Simulation summary

trigonal ordered In<sub>0.5</sub>Ga<sub>0.5</sub>Se<sub>0.5</sub>Te<sub>0.5</sub> in P3m1, trigonal, 2D sheet, 2 layers
functional: PBE+D3
hole mass (harmonic mean over directions): 1.614 m_e

Ga2AlInO6 in R3
functional: AM05
hole mass (harmonic mean over directions): 1.590 m_e

ordered Sn<sub>0.25</sub>Si<sub>0.75</sub>SSe, 2D sheet
functional: r2SCAN meta-GGA
hole mass (harmonic mean over directions): 0.401 m_e
mean in-plane Young's modulus of the sheet: 92.20 N/m

cubic ordered AlAs<sub>0.25</sub>P<sub>0.75</sub> in P-43m, cubic
functional: LAK
hole mass (harmonic mean over directions): 0.355 m_e
shear modulus (Hill average): 54.09 GPa
Young's modulus (Hill average): 134.1 GPa
highest zone-centre vibration of the computed cell: 431.9 cm⁻¹
energy of mixing from AlAs and AlP in the F-43m structure: 7.644 meV/atom
Poisson's ratio (Hill average): 0.240

monoclinic AgPS<sub>3</sub> in C2/m, monoclinic
functional: PBE+D3(BJ)
remark: doubtful
hole mass (harmonic mean over directions): 0.968 m_e

rhombohedral ordered In<sub>0.4</sub>Ga<sub>0.4</sub>Al<sub>0.2</sub>P in R3m, rhombohedral
functional: DFT-LDA
hole mass (harmonic mean over directions): 0.199 m_e

orthorhombic PdKCsBr<sub>4</sub> in Pmmm, orthorhombic
functional: DFT-LDA
remark: doubtful
hole mass (harmonic mean over directions): 3.164 m_e

monoclinic ordered Ta<sub>0.75</sub>Nb<sub>0.25</sub>N in C2, monoclinic
functional: r2SCAN meta-GGA
hole mass (harmonic mean over directions): 0.185 m_e
energy of mixing from NbN and TaN in the I41md structure: -2.665 meV/atom

orthorhombic ordered Cs<sub>0.5</sub>K<sub>0.5</sub>AgO in Immm, orthorhombic
functional: mBJ
hole mass (harmonic mean over directions): 1.766 m_e

orthorhombic NbAg<sub>3</sub>Te<sub>2</sub>S<sub>2</sub> in Cmm2, orthorhombic
functional: DFT (PBE)
hole mass (harmonic mean over directions): 0.557 m_e

InAlCTe in R3m
functional: DFT (PBE)
hole mass (harmonic mean over directions): 0.184 m_e

trigonal PtAsF in P3m1, trigonal
functional: rev-vdW-DF2
hole mass (harmonic mean over directions): 0.375 m_e